[DFT-HSE06] indium atom replacing selenium in a free-standing 1T-PtSe2 monolayer (remark: depends on the cell's size; a hybrid suits the metal reservoir poorly; a lower bound, as the guest's own compounds aren't counted; not checked against measurements): formation energy of the neutral defect (Pt-rich, In from solid In) = 0.91 eV, formation energy of the neutral defect (Se-rich, In from solid In) = 1.68 eV
[rev-vdW-DF2] Mn on Mo's site beside an adatom of H in free-standing monolayer 2H-MoSe2 (remark: the same atoms are lower as another defect; a lower bound, as the guest's own compounds aren't counted; not checked against measurements): neutral formation energy under Mo-rich conditions, with Mn from α-Mn and H from H2 gas = 2.48 eV, neutral formation energy under Se-rich conditions, with Mn from α-Mn and H from H2 gas = 0.64 eV
[r2SCAN+rVV10] adjacent Nb_W–F_Se complex in free-standing monolayer 2H-WSe2 (remark: a lower bound, as the guest's own compounds aren't counted; not checked against measurements): formation energy E_f (q = 0, W-rich, μ_Nb from bcc Nb, μ_F from F2 gas) = -3.92 eV, formation energy E_f (q = 0, Se-rich, μ_Nb from bcc Nb, μ_F from F2 gas) = -4.73 eV